Computed values

formula; symmetry; theory; result
Ac₂NSeI; C2/m; DFT (PBEsol); average volume per atom 30.5 Å³ per atom
Rb₂AlF₆; P-3m1; BEEF-vdW; lowest Γ-point phonon frequency excluding acoustic modes (imaginary reported as negative) 59.35 cm⁻¹
Mg3Al; Fm-3m; MACE-MPA-0 (machine-learned potential); average volume per atom 21.0 Å³ per atom
NbPt₂S₆; C2/m; r²SCAN+rVV10; average volume per atom 20.1 Å³ per atom